DFT results

## trigonal intermetallic SrMgCd$_2$Zn$_2$ (No. 164)
OFR2 results
energy of formation: -0.21 eV/atom

## monoclinic TaNbWSi$_6$ (tantalum niobium tungsten silicide) (No. 3)
PBEsol results
energy of formation: -0.54 eV/atom

## monoclinic Sr$_3$Ga$_2$As$_4$ (strontium gallium arsenide) (No. 12)
PET-OMAD-S (machine-learned potential) results
energy of formation: -0.83 eV/atom

## hexagonal intermetallic Zr$_3$Ir$_2$RhAl$_3$ (No. 189)
MS2 results
remark: doubtful: it includes the strain energy of another functional's geometry
energy of formation: -0.91 eV/atom

## rhombohedral intermetallic Ta$_2$Nb$_3$V (No. 166)
WC results
remark: doubtful: it includes the strain energy of another functional's geometry
energy of formation: 0.09 eV/atom

## tetragonal intermetallic NbRhAl$_2$ (No. 123)
r2SCAN results
energy of formation: -0.77 eV/atom

## monoclinic CaTeO$_4$ (No. 13)
r2SCAN results
energy of formation: -1.93 eV/atom

## tetragonal intermetallic Ru$_4$PtAl$_5$ (No. 123)
HSE06 results
energy of formation: -0.95 eV/atom

## hexagonal Sc$_3$Zn$_4$Si$_2$ (scandium zinc silicide) (No. 189)
LDA results
energy of formation: -0.64 eV/atom

## orthorhombic LaAuS$_2$ (lanthanum gold sulfide) (No. 51)
PBEsol results
energy of formation: -1.32 eV/atom

## trigonal SnPtS$_4$ (tin platinum sulfide) (No. 164)
SevenNet-0+D3(BJ) (machine-learned potential) results
energy of formation: -0.49 eV/atom

## monoclinic In$_3$GaAl$_2$P$_4$As$_2$ (No. 8)
SevenNet-l3i5+D3(BJ) (machine-learned potential) results
energy of formation: -0.34 eV/atom

## Ge2Bi2O5 (P-3m1)
r2SCAN results
remark: doubtful: it includes the strain energy of another functional's geometry
energy of formation: -0.73 eV/atom

## AgCdSn (I4mm)
LDA results
energy of formation: 0.03 eV/atom

## cubic Ti$_3$TaN (titanium tantalum nitride) (No. 221)
vdW-DF-cx results
energy of formation: -0.90 eV/atom

## rhombohedral intermetallic TaW$_4$ (No. 166)
RPA@r2SCAN results
energy of formation: -0.06 eV/atom

## orthorhombic ordered Zn$_{0.5}$Cd$_{0.5}$At$_2$ (No. 17)
OFR2 results
remark: doubtful: it includes the strain energy of another functional's geometry
energy of formation: -0.67 eV/atom

## TaWS3Te (P3m1)
SCAN+rVV10 results
energy of formation: -0.80 eV/atom

## tetragonal intermetallic Hf$_3$PdAg$_2$ (No. 123)
TM results
energy of formation: -0.11 eV/atom

## tetragonal intermetallic HfV$_2$In$_4$ (No. 139)
WC results
remark: doubtful: it includes the strain energy of another functional's geometry
energy of formation: 0.10 eV/atom

## orthorhombic HfTi$_2$Ru$_3$Fe$_3$Ge$_3$ (No. 44)
AM05 results
remark: doubtful: it includes the strain energy of another functional's geometry
energy of formation: -0.59 eV/atom

## Hg4Se2STe (Amm2)
r2SCAN results
energy of formation: -0.21 eV/atom

## hexagonal intermetallic YCuAl (No. 189)
LAK results
energy of formation: -0.47 eV/atom

## Ga2Al2PSb3 (Fmm2)
MS2 results
energy of formation: -0.26 eV/atom

## rhombohedral Cs$_3$Ag$_3$Sb$_2$ (cesium silver antimonide) (No. 166)
PBEsol results
energy of formation: -0.32 eV/atom

## rhombohedral Fe$_2$O$_3$ (iron oxide) (No. 167)
r2SCAN+rVV10 results
remark: doubtful
energy of formation: -1.57 eV/atom
expt.: formation enthalpy = -196.5 kcal/mol (hematite, 298 K)

## orthorhombic BaO$_4$I$_2$ (No. 68)
r2SCAN+D3(BJ)-ATM results
energy of formation: -1.17 eV/atom

## trigonal TaW$_2$S$_2$Se$_4$ (No. 156)
PET-OMat-S (machine-learned potential) results
remark: doubtful: it includes the strain energy of another functional's geometry
energy of formation: -0.52 eV/atom

## rhombohedral Sn$_2$Pb$_3$Se$_2$Te$_3$ (No. 160)
TM results
remark: doubtful: it includes the strain energy of another functional's geometry
energy of formation: -0.41 eV/atom

## hexagonal intermetallic YZrCu$_2$Ga$_2$ (No. 187)
r2SCAN+SOC results
energy of formation: -0.55 eV/atom

## orthorhombic ZrPdGeSi (No. 31)
AM05 results
energy of formation: -0.68 eV/atom

## rhombohedral intermetallic Mn$_3$Fe$_5$ (No. 155)
r2SCAN results
remark: doubtful: the cells may be in different spin or electronic states, so their differences needn't come from the stated change
energy of formation: 0.23 eV/atom